Calculated properties

1. CuAl5 in C2/m, monoclinic: MACE-MPA-0 (machine-learned potential) volume 15.6 Å3/atom
2. Lu2AgO2 in I4/mmm, tetragonal: rVV10 mean density of states in a window of roughly ±0.4 eV centred on EF 0.185 states/eV per atom
3. Sc3Cu2Zn in P4/mmm, tetragonal, -0.5% uniaxial strain along [110]: HSE wavenumber of the lowest-lying optical phonon at the Brillouin zone centre (negative if imaginary) 103.7 cm^-1
4. Li2InGaS4 in I-4, tetragonal: HSE average electron effective mass 0.33 m0
5. Hg4ZnSe5 in R3m, rhombohedral: r²SCAN wavenumber of the lowest-lying optical phonon at the Brillouin zone centre (negative if imaginary) 16.84 cm^-1
6. AlBNP in P3m1, trigonal, -1.5% biaxial strain in the (0001) plane: HSE12s computed band-gap energy 1.81 eV
7. Ba2Zn3Al in Cm, monoclinic: PBEsol+D3(BJ) computed band-gap energy 0.00 eV
8. Ta2GaC MAX phase in P63/mmc: DFT-LDA mean density of states in a window of roughly ±0.2 eV centred on EF 0.378 states/eV per atom